{"compound": "diamond cubic Si", "space_group": "Fd-3m", "system": "Cl on Si's site, charge +2, 1 unpaired electron", "method": "r2SCAN meta-GGA", "remark": "rough, as an atom is too loosely held to be harmonic; its structure depends on the supercell's size", "k_stretch(Cl–Si) for the nearest Si [eV/Å²]": 2.6, "bond-stretching force constant between chlorine and each of its 2nd to 4th closest silicon atoms [eV/Å²]": -0.6}